Calculations on Th2Ru2Pb in Cmmm with r²SCAN yield a total magnetic moment per atom of 0.00 μB per atom.

With PBE-D3(BJ), we obtain for CAN-type SiO2 at 360 K and 8 bar a relative energy (quartz form = 0) of 10.4 kJ/mol per T.

Calculations on orthorhombic TlBiF8 in Cmmm, #65 with optB86b-vdW yield a ΔE_f of -1.84 eV atom⁻¹.

Calculations on Tl knocked out of InSb with PBE (frozen lattice) yield a threshold energy for atomic displacement of 6.09 eV, a knock-on threshold electron energy of 406 keV, an E_f(FP) of 4.26 eV and an activation energy for return of 1.83 eV.

Calculations on monoclinic TaMo7N12 in Cm, #8 with r²SCAN yield a theoretical band gap of 0.00 eV.

With PBE, we obtain for tetragonal Ba2CaScSi2 in P-4m2, #115 a mass density of 3.67 g cm⁻³, an E_coh of 3.55 eV atom⁻¹ and a density of states at the Fermi level of 0.88 per eV per atom.

With r²SCAN, we obtain for tetragonal Pt5InP(001) surface in P4/mmm, #123 (another cut) a surface energy per unit area of 1.56 J/m².

With r²SCAN, we obtain for Ca19CrS20 in P21 a ΔE_f of -2.36 eV atom⁻¹.